Computed values

formula	space group	theory	result
tetragonal MnCo5P	P4/mmm	MACE-MPA-0 (machine-learned potential)	elastic constant C44 113.3 GPa; Poisson's ratio (Hill average) 0.267; longitudinal speed of sound in a polycrystal 6.102 km/s; transverse speed of sound in a polycrystal 3.442 km/s; elastic Debye temperature 510.2 K
monoclinic ZrV6Mn2	C2/m	DFT-PBEsol	bulk modulus 195 GPa